When the (001) surface of CaMgGe2O6 (C2/c) (ending in 2 O over O, from the bulk band edges) is calculated with r²SCAN, the electron affinity is 3.06 eV. We ran HSE06 on the (110) surface of SnGeO4 (Cmmm) (ending in O over Sn, from the bulk band edges) and found that its electron affinity is 6.46 eV. We ran r²SCAN on the (001) facet of CaCu$_2$O$_4$ (calcium copper oxide) (Pmna, orthorhombic) (top layer half a layer of O, then Cu, from the bulk band edges) and found that its electron affinity is 6.05 eV. When the (100) surface of Y3Si2O8Cl (Pnma) (ending in YO2 over 2 O, from the bulk band edges) is calculated with HSE06, the electron affinity is 1.28 eV. We ran r²SCAN on a (102)-oriented Ag2 Al1 B1 Se4 surface (I$\bar{4}$, tetragonal) (top layer 2 Se, then Ag$_2$AlBSe, from the bulk band edges) and found that its electron affinity is 4.02 eV. When the (001) surface of RbGd2CuS4 (Cmcm) (ending in half a plane of RbCuS over S, from the bulk band edges) is calculated with r²SCAN, the electron affinity is 3.19 eV. We ran HSE06 on the (010) surface of La2Zn2O5 (Pnma) (ending in O over La, from the bulk band edges) and found that its electron affinity is 0.49 eV. When a Ba2RuF8(110) slab (C2/m) (top layer F, then Ba, from the bulk band edges) is calculated with r²SCAN, the electron affinity is 4.31 eV.